MgCu2SiS4 (I-42m)
functional: DFT (r2SCAN)
elastic Debye temperature: 382.1 K

InAl₃As₃Sb (Amm2)
functional: SevenNet-l3i5 (machine-learned potential)
elastic Debye temperature: 269.2 K

SrAl2P2 (P63/mmc)
functional: DFT (r2SCAN)
elastic Debye temperature: 474.1 K

B₇N₃P₃As (Imm2)
functional: PET-OMAD-S (machine-learned potential)
elastic Debye temperature: 1090 K

NiAs-type PtSn (P63/mmc)
functional: DFT (PBEsol)
elastic Debye temperature: 236.1 K

InGa₂Sb₃ (Imm2)
functional: PET-OMat-S (machine-learned potential)
elastic Debye temperature: 217.9 K

Ga₄InAs₂Sb₃ (Imm2)
functional: SevenNet-0+D3(BJ) (machine-learned potential)
elastic Debye temperature: 187.6 K

LiCd₂GaTe₄ (I4̄)
functional: DFT (LDA)
elastic Debye temperature: 170.0 K